Computed values

Q: What does r2SCAN+rVV10 give for KHCO3 [P21/c]?
A: The elastic constant (C46) is -3.0 GPa.

Q: What does r2SCAN give for Sc2HfCo2 [C2/c, monoclinic]?
A: The states at Fermi level with spin-orbit coupling is 0.74 per eV per atom and the cohesive energy with spin-orbit coupling is 4.81 eV/atom.

Q: What does r2SCAN+rVV10 give for Y4CuTeSe2 [P2/m, monoclinic] (remark: metallic, and in good metals electrons carry most of the heat)?
A: The bulk over shear modulus is 2.03, the longitudinal sound speed is 4.51 km/s, the transverse sound speed is 2.46 km/s, the mean sound speed is 2.75 km/s, the Debye temperature is 279 K and the minimum lattice thermal conductivity is 0.61 W/(m K).

Task: estimate the r2SCAN result for La2Rh2Sb [Immm, orthorhombic].
Answer: mean Bader charge (La) 1.41 e, mean Bader charge (Rh) -1.06 e and mean Bader charge (Sb) -0.70 e

Task: estimate the r2SCAN+rVV10 result for Rb2BrF [P4/nmm].
Answer: mean Bader charge (Rb) 0.86 e, mean Bader charge (Br) -0.84 e and mean Bader charge (F) -0.88 e

Q: What does r2SCAN give for Co3Ir [P-6m2, hexagonal]?
A: The interband ε2 (0.5 eV) is 47, the interband ε2 (0.75 eV) is 44, the interband ε2 (1 eV) is 29, the interband ε2 (1.25 eV) is 38, the interband ε2 (1.5 eV) is 50 and the interband ε2 (2 eV) is 39.

Task: estimate the r2SCAN+rVV10 result for Cs5GeAs3 [Pnma].
Answer: distance to the next valence band 0.00 eV

Q: What does r2SCAN give for Hf5Co2Pt [I4/mcm, tetragonal]?
A: The plasma frequency is 2.11 eV, the rms Fermi velocity is 1.69 ×10⁵ m/s, the resistivity times mean free path is 20.0 ×10⁻¹⁶ Ω m², the lowest plasma frequency is 1.87 eV, the highest plasma frequency is 2.23 eV and the resistivity times mean free path along best axis is 18.3 ×10⁻¹⁶ Ω m².

Q: What does r2SCAN+rVV10 give for chalcopyrite CdSnAs2 [I-42d]?
A: The states at the Fermi level is 0.001 per eV per atom.

Q: What does r2SCAN give for NaBiWMoO8 [I-4, tetragonal]?
A: The distance to the next valence band is 0.82 eV.

Q: What does r2SCAN give for CsSc3F10 [Pmma, orthorhombic]?
A: The formation energy is -4.12 eV/atom.

Q: What does r2SCAN+rVV10 give for BaHgGa2Br8 [R-3, rhombohedral]?
A: The volume is 34.4 Å³/atom.

Task: estimate the r2SCAN+rVV10 result for SrMg2Bi2 [P-3m1, trigonal].
Answer: energy above hull 0.0 meV/atom, cohesive energy 2.89 eV/atom, density 5.82 g/cm³ and formation energy with spin-orbit coupling -0.726 eV/atom

Task: estimate the r2SCAN result for YbB12 [Fm-3m, cubic].
Answer: magnetic moment 0.00 μB/atom

Q: What does r2SCAN+rVV10 give for C14H14O7Zn [P21, monoclinic]?
A: The elastic constant (C46) is 0.2 GPa.

Q: What does r2SCAN give for NaEuP4O12 [P21/c, monoclinic]?
A: The magnetisation is 0.30 T.

Q: What does r2SCAN+U give for RaEu2NiO5 [Immm]?
A: The electron density of states mass is 16 m_e, the effective density of conduction states at 300 K is 1.5e+21 per cm³, the distance to the next conduction band of its spin is 0.00 eV, the hole mass is 1.8 m_e, the hole density of states mass is 2.1 m_e and the effective density of valence states at 300 K is 7.5e+19 per cm³.

Task: estimate the r2SCAN result for ScRu2IrC [P4/mmm, tetragonal].
Answer: shear modulus 158 GPa, Young's modulus 395 GPa, Poisson ratio 0.25, density 11.2 g/cm³, hydrostatic bulk modulus 263 GPa and universal anisotropy index 0.16

Q: What does r2SCAN give for FeIr6Zn [P4/mmm, tetragonal]?
A: The volume is 13.9 Å³/atom.

Task: estimate the r2SCAN result for Ba2Gd2Si4O13 [C2/c, monoclinic].
Answer: largest spin moment within a sphere 6.86 μB and best other order less best altermagnet -0.7 meV per magnetic atom

Task: estimate the r2SCAN+rVV10 result for Na2In2Te3Se [C2, monoclinic].
Answer: electron density of states mass 0.23 m_e, effective density of conduction states at 300 K 2.7e+18 per cm³, distance to the next conduction band 0.96 eV, hole mass 0.66 m_e, hole density of states mass 0.72 m_e and effective density of valence states at 300 K 1.5e+19 per cm³

Task: estimate the r2SCAN+rVV10 result for Ba2CdBiP [P21/m].
Answer: field gradient Vzz (Cd) 22.5 ×10²¹ V/m², field gradient's asymmetry (Cd) 0.58, field gradient Vzz (Bi) -27.7 ×10²¹ V/m², field gradient's asymmetry (Bi) 0.46, quadrupole coupling size (Bi) 282 MHz and highest NQR line (Bi) 46.3 MHz

Task: estimate the r2SCAN result for Y4N3F [Cmmm, orthorhombic].
Answer: permittivity at 633 nm (ε1) -3.1 and permittivity at 633 nm (ε2) 2.8

Task: estimate the r2SCAN result for YCu10Zn2 [Fmmm, orthorhombic].
Answer: interband ε2 (3 eV) 10 and interband ε2 (5 eV) 5.0

Q: What does r2SCAN give for ZrIrSi [Pnma, orthorhombic]?
A: The interband ε2 (0.5 eV) is 28, the interband ε2 (0.75 eV) is 14, the interband ε2 (1 eV) is 12, the interband ε2 (1.25 eV) is 20, the interband ε2 (1.5 eV) is 24 and the interband ε2 (2 eV) is 21.

Q: What does r2SCAN give for Cs2Cu3ZrF12 [R-3m, rhombohedral]?
A: The electron density of states mass is 4.1 m_e, the effective density of conduction states at 300 K is 2e+20 per cm³, the distance to the next conduction band of its spin is 0.72 eV, the distance to the conduction bottom of the other spin is 0.48 eV, the hole mass is 12 m_e and the hole density of states mass is 7.6 m_e.

Q: What does r2SCAN give for Lu5Pd2Sb [I4/mcm]?
A: The bulk modulus is 78 GPa.

Q: What does r2SCAN give for Ca3Sn [P63/m, hexagonal]?
A: The electrons outside the atoms per formula unit is 0.71.

Q: What does r2SCAN give for NiCu3 [Pmmm, orthorhombic]?
A: The reflectance (450 nm) is 60 %, the reflectance (550 nm) is 64 %, the reflectance (633 nm) is 65 % and the reflectance (650 nm) is 65 %.

Q: What does r2SCAN+rVV10 give for CsPu2Cl5 [Immm, orthorhombic]?
A: The sizes of spin moments (with spin-orbit coupling, Pu) is 5.19 μB and the net spin moment (with spin-orbit coupling) is 11.74 μB per formula unit.

Q: What does r2SCAN+U+rVV10 give for CrV3O10 [P-4m2, tetragonal]?
A: The mean Bader charge (Cr) is 2.18 e, the mean Bader charge (V) is 2.33 e and the mean Bader charge (O) is -0.92 e.

Task: estimate the r2SCAN result for TaMnSi2 [Immm, orthorhombic].
Answer: largest spin moment within a sphere 1.92 μB and best other order less best altermagnet -18 meV per magnetic atom